Computed values

K2HfBr5Cl (space group I4mm); r2SCAN+rVV10 shifted to the HSE06 gap; onset of direct absorption at 1 per μm 4.32 eV; calculated onset above band gap 0.11 eV; onset of direct absorption at 10 per μm 4.65 eV; direct absorption at 589 nm 0.00 per μm; efficiency of an ideal solar cell 0.5 μm thick by direct absorption 0.0 %